First-principles data

Crystal  Symmetry  Case  Method  Remark  Result
(001)-oriented ferroelectric PbTiO<sub>3</sub> film (P4mm) sandwiched between short-circuited ruthenium-terminated RuAl(001) electrodes  -  17 cation planes thick, ending in PbO, CsCl-type RuAl strained to fit the film, abrupt single-domain model  HSE06 band edges on the r²SCAN+rVV10 line-up  this method missed its lab check; the electrode is strained by up to 8.0%  Φ<sub>n</sub> (P pointing away from the interface) 0.87 eV; Schottky barrier for electrons Φ<sub>Bn</sub> (P toward the contact) 1.06 eV; depth of the valence-band maximum below the electrode Fermi level (P away from the interface) 2.09 eV; Φ<sub>p</sub> (P pointing toward the interface) 1.90 eV
HCOOH/amorphous SiO<sub>2</sub> adsorption system, dried surface with strained, exposed silicon and 1.4 free OH per nm²  -  coverage 0.69 per nm², intact  r²SCAN+rVV10  one small patch, and a learned potential made the glass; the surface is metastable, as it has a lower form; at best metastable, as a reacted form is lower in r2SCAN+rVV10  sum of the net atomic Bader charges over the adsorbate 0.04 e; vacuum level shift upon adsorption -1.11 eV
Ru_i in amorphous Y<sub>2</sub>Si<sub>2</sub>O<sub>7</sub>  -  charge -1, Fermi level at mid-gap, mean over cells' lowest sites  DFT-r2SCAN  not checked against measurements; a learned potential made the glass  incorporation energy with respect to bulk Ru 4.65 eV; E<sub>sol</sub> vs. isolated Ru atom -1.62 eV
gas-phase reaction NbF5 → NbF4 + F  -  -  ωB97M(2)//PBE0-D3(BJ)  not checked against measurements  molar enthalpy of reaction at 298 K 515.5 kJ mol⁻¹
Ni<sub>2</sub>Si  Pnma, #62  (102) surface, outer planes as cut: Ni2/Ni/Ni/Si at depths of 0.0/0.5/0.9/1.1 Å, axes: 5.0 × 3.7 × 7.0 Å  optB88-vdW//rev-vdW-DF2  not checked against measurements  surface energy σ 2.0 J/m^2
benzotriazole adsorbed on 4H-SiC(0001), with one OH on each top Si atom  -  coverage 1.02 per nm², intact  r²SCAN+rVV10 in VASP  not checked against measurements; an idealized termination  energy of adsorption, negative when adsorption is favorable -0.75 eV
the gas-phase reaction InMe2(OSiH3) → InMe(OSiH3) + Me  -  -  a collision-limit estimate on ωB97M-V//PBE0-D3(BJ)  not checked against measurements  upper-bound log10 k(p→∞) at 200 °C, with k in s⁻¹ -11.3; upper-bound log10 k(p→∞) at 300 °C, with k in s⁻¹ -6.2; upper-bound log10 k(p→∞) at 400 °C, with k in s⁻¹ -2.6
SiO2 on Si(001) (model 3)  -  O atom (bonded to 1 H at 1.05 Å and 2 Si at 1.72 Å; bonded to the added H; 4.2 Å into the amorphous SiO2 from the interface) at interstitial H (charge +1; 4.8 Å into the amorphous SiO2 from the interface) in a stack  DFT-HSE06  one small model of the interface  ground-state IAO charge of O -0.79 e
reaction CN* → C* + N* on Si-terminated tetragonal MoSi2(112)  -  -  r²SCAN+rVV10//rev-vdW-DF2  not checked against measurements; the surface itself rearranges  reaction energy E<sub>rxn</sub>, non-interacting separate adsorbates -0.12 eV
InGaZnO<sub>4</sub> (amorphous, quench rate = 3 K/ps)  -  O atom (bonded to 1 In and 2 Ga at 1.83 to 2.21 Å), defect-free, quenched sample 7  HSE06 on r²SCAN geometries  such values missed their lab check; a learned potential made the glass  ¹⁷O quadrupole coupling constant (C_Q) 5.47 MHz
Σ19 [1-10] symmetric tilt boundary on (116) planes in face-centered cubic Rh  -  -  DFT-r2SCAN  this method missed its lab check  grain boundary energy 1.414 J/m^2; grain-boundary free volume per unit area 0.26 angstrom
a-Al<sub>2</sub>O<sub>3</sub> slab with 7.2 surface OH per nm²  -  reaction O-H* + HfCl4 → O-HfCl3* + HCl at a full inhibitor layer of acetic acid (bound by AcOH + OH* → C2H3O2* + H2O; 5.4 per nm²), less one molecule per cell,, 1.11 nm² cell  r²SCAN+rVV10  not checked against measurements; one patch of a glass that a learned potential made; the reference layer relaxed to a lower form; the slab has a lower form  E<sub>TS</sub> relative to the separated reactants 0.20 eV; activation barrier from the adsorbed state 1.94 eV; TS energy on the inhibited surface relative to that on the uninhibited surface, each at its best site 1.89 eV; reaction energy including product desorption, relative to the separated reactants -0.29 eV
Gd,Ti-codoped polar orthorhombic (Pca2_1) Hf<sub>0.5</sub>Zr<sub>0.5</sub>O<sub>2</sub> with Gd on 6.25% and Ti on 3.12% of the cation sites and compensating vacancies on 1.56% of the O sites  -  stress-free, one quasi-random Zr15Hf14Gd2TiO63 cell, uniform polarization reversal through the tetragonal structure  HSE06 on r²SCAN+rVV10 geometries  not checked against measurements  polarization switching barrier 32.1 meV per formula unit
Co(0001) (clean surface)  -  surface Co atom (bonded to 9 Co, and to S of the adsorbate; 0.1 Å above the adsorbate-free surface's top heavy atom; one of 2 alike) beside intact adsorbed MeSH, coverage 1.19 per nm²  r²SCAN ΔSCF on r²SCAN+rVV10 geometries  its lab check passed, but had no case like this; at best metastable, as a reacted form is lower; about the mean of a spin-split line  Co 2p3/2 BE shift from the substrate signal -0.08 eV; initial-state Co 2p3/2 chemical shift referenced to the substrate signal -0.19 eV; final-state relaxation term in BE(Co 2p3/2) − BE(substrate Co 2p3/2) 0.11 eV
amorphous Al2O3 on monolayer WSe2  -  Al atom (bonded to 6 O at 1.84 to 2.07 Å; 5.1 Å into the amorphous Al2O3 from the interface) in a stack  HSE06 on HSE06+D3(BJ) geometries  one small model of the interface  ground-state IAO charge of Al 1.27 e
Y-doped monoclinic ZrO<sub>2</sub> (P21/c) with 6.25% of cation sites doped, charge-compensating O vacancies on 1.56% of O sites and uncompensated O vacancies on a further 1.56%  -  stress-free, one quasi-random Zr30Y2O62 cell  r²SCAN+rVV10  -  average AIM (Bader) charge of Y 2.24 e; average AIM (Bader) charge of Zr 2.64 e; average AIM (Bader) charge of O -1.35 e
defect-pyrochlore-structured PbHfO<sub>3</sub>  -  stress-free, space group Ima2  r²SCAN+rVV10  not checked against measurements; the defect-pyrochlore cell's phonons weren't tested  average length of the bonds to lead 2.295 angstrom; Pb-site ECoN 3; average length of the bonds to hafnium 2.078 angstrom; Hf-site ECoN 5.9
thermal atomic layer deposition of IrAl on the Al/Ir-terminated IrAl(110) surface with Ir(acac)(CO)<sub>2</sub> followed by AlI<sub>3</sub> and then H<sub>2</sub>  -  doses: 10 Pa for 2 s then 100 Pa for 10 s then 100 Pa for 10 s, with 5 s purges, acac: acetylacetonate  a mean-field microkinetic model on rev-vdW-DF2 (worse than guessing on published processes)  this model missed its lab check; growth from the precursor alone may be false; the model has no sink for the precursor's carbon, so any that stays limits growth; by-products leave only because the model's crowding weakens their binding; self-limited growth  net Al deposition per ALD cycle at 300 °C 0.76 atoms/nm²; net Ir deposition per ALD cycle at 300 °C 0.76 atoms/nm²
free-standing Hf<sub>0.5</sub>Zr<sub>0.5</sub>O<sub>2</sub> slab (parent phase: polar orthorhombic Pca21, orientation: (001), cation layers: 2)  -  polar axis c, Hf and Zr in alternate planes, with 1 × (OH⁻ added on the positive face and H⁺ added on the negative face) per 26 Å² cell  r²SCAN+rVV10  not checked against measurements; it may have no barrier to the lower form; sensitive to the arrangement of H; only metastable; the k-mesh can miss a band edge  ionisation potential at the positive polar surface 6.76 eV; ionization potential (IP) of the negative polar face 6.37 eV; electron affinity χ of the positively poled surface 2.69 eV; electron affinity χ of the negatively poled surface 2.30 eV; calculated band-gap energy (counting any surface states) 4.1 eV
(2×2) phase of fcc-site O on Ir(111) at 1/4 ML coverage  -  In atom (in CH3In; bonded to C, and to 3 Ir of the surface) of reacted InMe3 (split into CH3In (on Ir) and 2 × CH3 (on Ir)), coverage 0.98 per nm²  r²SCAN ΔSCF on r²SCAN+rVV10 geometries  not checked against measurements; other products may be lower  core-level In 3d5/2 binding-energy shift (relative to In bonded to 3 C in gaseous InMe3, after adding the adsorbate-free surface's work function) -0.62 eV; initial-state part of the In 3d5/2 shift (relative to In bonded to 3 C in gaseous InMe3, after adding the adsorbate-free surface's work function) 2.31 eV; final-state (screening) part of the In 3d5/2 shift (relative to In bonded to 3 C in gaseous InMe3, after adding the adsorbate-free surface's work function) -2.93 eV
the gas-phase dissociation Au(PMe3) → Au + PMe3  -  -  CCSD(T)//ωB97X-D3(BJ)  not checked against measurements  bond strength (BDE, 0 K) 1.39 eV
hydroxylated (111)-oriented slab of bixbyite Y<sub>2</sub>O<sub>3</sub> with 3.1 bridged OH groups per nm²  -  surface Y atom (bonded to 5 O, and to C of the adsorbate; 1.3 Å below the adsorbate-free surface's top heavy atom) beside the adsorbed product of the step OH* + aniline → NHPh* + H2O, coverage 0.52 per nm²  r²SCAN ΔSCF on r²SCAN+rVV10 geometries  its lab check passed, but had no case like this; the product may have lower forms; less sure for a transition metal in a compound  Y 3d5/2 BE shift from the substrate signal 0.17 eV; initial-state Y 3d5/2 chemical shift referenced to the substrate signal 0.19 eV; final-state relaxation term in BE(Y 3d5/2) − BE(substrate Y 3d5/2) -0.02 eV
tetragonal (P42/nmc) Hf<sub>0.5</sub>Zr<sub>0.5</sub>O<sub>2</sub>:Ga with Ga at a cation-site fraction of 6.25% and compensating V_O at an O-site fraction of 1.56%  -  clamped to the polar phase's (111) plane at -1% biaxial strain, in its own lowest orientation, one quasi-random Hf15Zr15Ga2O63 cell  DFT-r2SCAN  not checked against measurements; the tetragonal cell is distorted, and is tetragonal only on average  average high-frequency dielectric constant ε<sub>∞</sub> 4.82
Ge(100)-p(2×2) + 6.3 HCl/nm², adsorbed on the bare buckled-dimer surface  -  removal of one surface atom as GeCl2(g), 1.28 nm² cell  rev-vdW-DF2//r²SCAN+rVV10  not checked against measurements; a rebuilt layer, which a real surface needn't reach; an upper bound  removal energy at the easiest site found, with any ligands taken from the surface 0.77 eV
(0001) surface of β-Si<sub>3</sub>N<sub>4</sub> with NH<sub>2</sub> and NH coverages of 6.0 and 6.0 nm⁻²  -  C atom (in C4H15HfN4; bonded to 3 H and N; one of 4 alike) of the adsorbed product of the step N-Hf(NMe2)3* + N2H4 → N-Hf(NMe2)2(NHNH2)* + HNMe2 (earlier: Hf(NMe2)4 binds at N-H and loses NMe2 as HNMe2), coverage 0.67 per nm²  HSE06 ΔSCF on r²SCAN+rVV10 geometries  its lab check passed, but had no case like this; the product may have lower forms  C 1s binding energy (referenced to the vacuum level of the adsorbate-free surface, calibrated to one measured line) 289.23 eV
gas-phase DEA reaction ZrCl<sub>3</sub>I + e⁻ → ZrCl<sub>3</sub>⁻ + I  -  -  r²SCAN-D4//ωB97X-D3(BJ)  not checked against measurements; a ground state's spin is unsure  E<sub>th</sub> (thermochemical, 0 K) 2.16 eV
polar orthorhombic (Pca21) HfO2  -  (001) film at +2% biaxial strain, uniform polarization reversal with the polar and spacer layers swapping roles  r²SCAN+rVV10  not checked against measurements; the path passes a structure below both polar states  polarization switching barrier 32.1 meV per formula unit
aqueous half-reaction [RuO2F(OH)(H2O)] + H2O + 2 e⁻ ⇌ [RuF(OH)5]²⁻  -  -  ωB97M-V/SMD//B3LYP-D4 with 12 explicit outer waters  the method's mean absolute error on like measurements is 0.19 V; a species may have a lower form  standard redox potential (vs. SHE) 1.09 V
Sr<sub>3</sub>Ti<sub>2</sub>O<sub>7</sub> in the Ruddlesden-Popper structure  -  (001) film clamped to the lattice of LaNiO3, space group Ccce, the ideal Ruddlesden-Popper cell's axes a ≤ b  DFT-PBEsol  not checked against measurements  unit-cell dimension a 3.796 angstrom; lattice parameter b 3.796 angstrom; lattice parameter c 20.652 angstrom; volume per f.u. 148.76 Å^3; mean interoctahedral B–X–B bond angle 170.1 deg
Si-terminated C49-TiSi<sub>2</sub>(021) (lattice parameters a < c < b) covered with atomic nitrogen  -  1.36 nm² cell  rev-vdW-DF2  not checked against measurements; the surface itself rearranges; lies above a mixture of thinner and denser layers in rev-vdW-DF2; may be far too high, as forms that rebuild the surface were set aside  ΔE<sub>f</sub> per adsorbate at 11.8 nm^-2 vs. N<sub>2</sub>(g), mean -0.89 eV; ΔE<sub>f</sub> per adsorbate at 14.7 nm^-2 vs. N<sub>2</sub>(g), mean -0.91 eV
amorphous In-Ga-Zn oxide (In:Ga:Zn = 2:1:1)  -  O atom (bonded to 2 In and 1 Ga; 2.94 Å from the defect) at an O vacancy holding two H (charge 0; as two H on metals; the missing O was bonded to 4 In; nearest metals In at 1.9 Å, In at 2.4 Å, In at 2.6 Å, In at 3.5 Å and In at 3.6 Å)  DFT-r2SCAN  not checked against measurements; a learned potential made the glass; includes a lasting rearrangement of the glass; with the core hole its sign may differ  O 1s XPS binding energy shift (initial-state approximation) referenced to the mean of all O sites in the defect-free film 0.02 eV; initial-state O 1s core-level binding energy shift relative to the same atom in the defect-free structure 0.03 eV
reaction of the SiO<sub>2</sub> model cluster Si(OSiH<sub>3</sub>)<sub>2</sub>F-OSiH<sub>3</sub> with OH⁻ and N(CH<sub>3</sub>)<sub>4</sub>⁺ in water that breaks the Si–O bond  -  3 further explicit waters, etchant at 1 mol/L, its parts already together, associative path  ωB97M-V/SMD//B3LYP-D4  this method missed its lab check  Gibbs free energy of association of the separated reactants into the reactant complex at 25 °C 25.1 kJ mol⁻¹; free energy of the Si–O bond-forming transition state TS1 relative to the isolated reactants at 25 °C 41.8 kJ mol⁻¹; ΔG(separated reactants → intermediate adduct) at 25 °C -34.0 kJ mol⁻¹; ΔG(isolated reactants → transition state 2) for cleavage of the Si–O bond at 25 °C 12.5 kJ mol⁻¹; Gibbs free energy of the product complex relative to the separated reactants at 25 °C -23.1 kJ mol⁻¹